Compound	Case	Functional	Remark	Mean ICOHP of the intact back bonds to Ge, Si before the modification (surface Ge bonded to 1 F of the added atoms) [eV]	Mean ICOHP of the intact back bonds to Ge, Si after the modification (surface Ge bonded to 1 F of the added atoms) [eV]
initially bare Si0.5Ge0.5(100), with buckled dimers (p(2×2)), after adsorbing 13.1 F per nm²	1.23 nm² cell	r2SCAN+rVV10	a rebuilt layer, which a real surface needn't reach; from a provisional projection; one random arrangement of the alloy	-4.65	-5.61